When AlMe3/Si(100)-(2×1):Cl with one Cl on each dimer atom (coverage 0.85 per nm², reacted: split into AlC2H6Cl (with Cl from the surface, unbound) and CH3 (on Si), 1 Al-C bond opened) is calculated with rev-vdW-DF2//r2SCAN+rVV10 (remark: not checked against measurements; counts from the monomer, though the vapour can be largely dimers; other products may be lower), the energy of reactive adsorption from the gas phase, negative for exothermic adsorption is -1.33 eV.
When Al(N(CH3)2)I adsorbed on Al-terminated θ-CuAl2(001) is calculated with RPBE//rev-vdW-DF2 (remark: the same calculation in rev-vdW-DF2 missed its lab check), the formation energy relative to Al(s), CH4(g), NH3(g), HI(g) and H2(g) is 0.13 eV.
We ran r2SCAN+rVV10 on pseudomorphic Ti/Nb(110) (1 ML thick) and found that its Φ is 4.00 eV, its shortest bond from the contact layer to a substrate Nb atom is 2.74 Å, its Bader charge per atom in the first layer is 0.32 e, its magnitude of the Hirshfeld spin moment per top-layer atom is 1.60 μB and its E_d − E_F of the surface layer is 1.42 eV.
When an O atom (bonded to 1 In and 2 Ga; 3.57 Å from the defect) at interstitial H (charge +1; as a hydroxyl; nearest metals Zn at 2.4 Å, In at 2.5 Å, In at 2.8 Å, Ga at 2.9 Å and Zn at 2.9 Å) in a-InGaZnO (In:Ga:Zn = 1:3:2) is calculated with HSE06 on r2SCAN geometries (remark: such values missed their lab check; a learned potential made the glass; the sign means little, as η is near 1), the C_Q(¹⁷O) is -4.08 MHz.